Simulation summary

formula, symmetry, system, method, remark, result
TiHf2NbTe8, P1, "P substitutional on Te (P_{Te}) (site 8 of 8), 1 of 16 replaced", PET-OMAD-S (machine-learned potential), doubtful: it includes the strain energy of another functional's geometry, ΔE_sub 0.41 eV
RhPt2Ga2, P-3m1, "neutral Ga-on-Pt antisite, 45-atom cell, from the pure elements", PET-OMat-S (machine-learned potential), -, defect formation enthalpy ΔHf 1.20 eV
Co3Si, P6_3/mmc, "Rh substitutional on Co (Rh_{Co}), 1 of 18 replaced", r2SCAN+rVV10, -, density of states N(E) averaged over approximately EF ± 0.4 eV 1.042 states/eV per atom
Ti5Cu3, P4/mmm, "neutral Cu vacancy (V_{Cu}) (site 1 of 2), 32-atom host supercell", PBEsol, -, density of states N(E) averaged over approximately EF ± 0.4 eV 0.961 states/eV per atom